Task: estimate the r2SCAN result for Ag2Yb3 in P4/mbm.
Answer: formation energy -0.3 eV/atom

Q: What does r2SCAN give for As4Cu3Mg3O16 in P2_1/c?
A: The formation energy is -1.6 eV/atom.

Task: estimate the r2SCAN result for H6KN3Sr in P2_1/c.
Answer: formation energy -0.6 eV/atom

Task: estimate the r2SCAN result for CeNaO5P in C2/c.
Answer: formation energy -2.9 eV/atom